[r2SCAN on PBEsol geometries] NiSi₂ [No. 225], hydrogen atoms inserted at random interstitial positions, 2.9 per 100 lattice sites: electronic density of states at the Fermi energy, N(EF) = 0.23 states/(eV atom)
[r2SCAN on r2SCAN+rVV10 geometries] bare CoSi₂(111) slab whose topmost trilayer is Si–Co–Si, O atom (bonded to C, and to Si of the surface; one of 2 alike) of intact adsorbed CO2, coverage 0.91 per nm²: ground-state Bader charge of O = -1.32 e, atoms-in-molecules (AIM) charge on O with the core vacancy present and its charge counted = -0.82 e, screening electrons gained by the adsorbate with the core hole (Bader count, which overstates charge transfer) = 0.65